Calculated properties

| crystal | system | functional | remark | ground-state partial charge on zirconium from Bader analysis [e] | Zr Bader charge variation ΔQ with respect to the perfect lattice [e] |
|---|---|---|---|---|---|
| monoclinic zirconium(IV) oxide | Ta_Zr-V_O, charge -1, on the O site with 4 Zr at 2.15 to 2.27 Å, atom: Zr with 6 O at 2.11 to 2.23 Å, 2.1 Å from the defect | r2SCAN meta-GGA | the vacancy's electrons may be shared out unevenly | 2.33 | -0.33 |